Computed values

According to DFT (r2SCAN), Ba$_{3}$Ru$_{2}$O$_{7}$ (space group No. 139) (remark: the magnetic order is undecided) has a magnetic moment of 0.3 μB per atom.
At the DFT (r2SCAN) level, Nb$_{4}$Fe$_{4}$Si$_{7}$ (space group No. 139) shows a magnetic moment of 0.0 μB per atom.
According to r2SCAN+rVV10, Sn2SiSe6 (space group Ibam) has a magnetic moment of 0.0 μB per atom.
According to DFT (r2SCAN), Sr$_{2}$NiRh (space group No. 160) (remark: the magnetic order is undecided) has a magnetic moment of 0.0 μB per atom.